formula & space group & system & theory & remark & result \\
\hline
SnO$_2$:Ta (P42/mnm, 3.12% of Sn sites, [Ta] = 8.6×10²⁰ cm⁻³) & - & periodic neutral impurities, r2SCAN lattice of the undoped host, spin-orbit coupling neglected & HSE06 on r²SCAN geometries & this method missed its lab check & theoretical change in the gap between the host-like VBM and CBM on doping 0.003 eV \\
NiSi & Pnma, No. 62 & diffusion of interstitial phosphorus, kick-out configuration with P in place of Ni at the energy minimum, transport along the fastest axis [010], PH$_3$/H$_2$ atmosphere with 1 bar of each gas, hypothetical dilute solution with no compound forming & r²SCAN+rVV10 + harmonic transition-state theory on rescaled r²SCAN geometries and vibrations & not checked against measurements; one saddle of the network is mostly a move of host atoms, with an assumed prefactor; reaching this path from the most stable site may cost more & base-10 logarithm of the permeability in atoms per meter per second at 100 °C -33.9; base-10 logarithm of the permeability in atoms per meter per second at 400 °C -8.8; base-10 logarithm of the permeability in atoms per meter per second at 800 °C 3.1 \\
fcc Cu(111) / Al4-terminated Pnma Al3Ni(011) junction & - & stack given from the bottom upwards, 20:2 matched surface cells, coherency strain up to 2.1%, azimuthal misorientation 7° between successive crystals' close-packed rows & DFT (PBEsol) & the same calculation in r2SCAN missed its lab check; an idealized interface & work of adhesion between lower copper and upper Al$_3$Ni 2.76 J m-2 \\
aqueous conversion of [In(C2H6O7P2)(OH)(H2O)3] (octahedral, singlet, ligand bound by 2 phosphoryl O, protonated at alcohol O and phosphoryl O ×2) to [In(C2H5O7P2)(H2O)4] (pentagonal bipyramidal, singlet, ligand bound by 3 phosphoryl O, protonated at alcohol O and phosphoryl O) & - & balanced by liquid water; ligand, in any protonation state: 1-hydroxyethane-1,1-diphosphonate & PBE0-D3(BJ)/SMD//B3LYP-D4 with no outer waters & not checked against measurements & ΔG⦵ at 25 °C 26.4 kJ/mol \\
pre-reaction complex of the gas-phase ligand exchange TiF$_4$ + Al(CH$_3$)$_2$Cl → TiClF$_3$ + Al(CH$_3$)$_2$F & - & singlet state & ωB97X-D3(BJ) & - & Al–F separation for the bond created by the reaction 1.76 angstrom; bond order (Mayer) of the Al–F bond formed on going from reactants to products 0.67 \\
[B(OH)$_4$]- (solvent: water) & - & T-4 geometry, singlet spin state & B3LYP-D4/C-PCM with 12 explicit outer waters & - & average B–O(hydroxide) bond length 1.480 angstrom; average number of hydrogen bonds donated to outer-sphere water molecules 3.3; mean count of accepted hydrogen bonds from outer-sphere water 6.7 \\
F-substituted, OH-terminated amorphous Al$_2$O$_3$ (rearranged, 0.9 OH nm⁻² replaced) & - & lateral cell area of 1.11 nm² & r²SCAN+rVV10 & one patch of a glass that a learned potential made & highest occupied state of the slab's upper half relative to the vacuum level -6.06 eV; E$_{CBM}$ − E$_{vac}$ for the slab's top half -1.82 eV \\
the gas-phase dissociation PtMe2(cod)⁺ → PtMe2 + cod⁺ & - & cod: 1,5-cyclooctadiene & ωB97M-V//ωB97X-D3(BJ) & not checked against measurements & reaction energy for dissociation at 0 K 3.48 eV \\
clean (111) facet of Cu & - & reaction [C4H9O3P]H* + Hf(MeCp)2Me(OMe) → [C4H9O3P]Hf(MeCp)2(OMe)* + CH4 (Hf(MeCp)2Me(OMe) = methoxo(methyl)bis(methylcyclopentadienyl)hafnium) at a full inhibitor layer of butylphosphonic acid (bound by BuPO3H2 → PC4H10O3* + ½ H2; 5.4 per nm²), less one molecule per cell,, supercell area 1.48 nm², p$_{gas}$ = 10 Pa & transition-state theory on optB88-vdW//r²SCAN+rVV10 & not checked against measurements; the reference layer relaxed to a lower form; with estimated vibrations & activation energy for reaction out of the adsorbed state from the Arrhenius equation at 250 °C 2.25 eV; log10 of the surface reaction rate constant relative to the adsorbed state, k in s⁻¹, T = 250 °C -10.1; lg(k$_{rev}$/s⁻¹), T = 250 °C 5.1; log10 of the fraction of impinging molecules that react at 250 °C -22.1 \\
production of NCO⁻ plus Se(NCO) by dissociative attachment of a free electron to vapor-phase Se(NCO)$_2$ & - & - & CCSD(T)//ωB97X-D3(BJ) & not checked against measurements & 0 K thermochemical threshold energy -1.07 eV \\
amorphous mixed oxide of indium, gallium and zinc in the atomic proportions 3:1:1 & - & Ga atom (bonded to 4 O; 3.00 Å from the defect) at an O vacancy holding one H (charge +1; as H on metal; the missing O was bonded to 2 In and 2 Zn; nearest metals Zn at 1.8 Å, In at 2.2 Å, Zn at 2.6 Å, In at 3.1 Å and Ga at 3.1 Å) & r2SCAN meta-GGA & not checked against measurements; a learned potential made the glass; without the cell's charged background, about 0.2 eV higher per unit of positive charge; with the core hole its sign may differ & initial-state gallium 1s core-electron binding energy minus its mean value in the film without defects -0.04 eV; Ga 1s BE shift (initial state only, same atom, defective minus pristine) -0.04 eV \\
amorphous Ga-Zn oxide (Ga:Zn = 5:1) & - & O vacancy (charge +1; the missing O was bonded to 3 Ga and 1 Zn; nearest metals Ga at 1.6 Å, Ga at 1.9 Å, Zn at 2.6 Å, Ga at 2.8 Å and Ga at 3.6 Å) & HSE06 on r²SCAN geometries & not checked against measurements; a learned potential made the glass; this form is never the stable one in HSE06 & standard deviation of the complete electron paramagnetic resonance line shape from hyperfine coupling to indium, gallium and hydrogen nuclei 49.4 mT; rms width of the whole ESR spectrum from In, Ga and H hyperfine coupling with the dominant nucleus omitted 26.9 mT; spin delocalization (participation ratio, fraction of the ~170-atom cell) 0.039 \\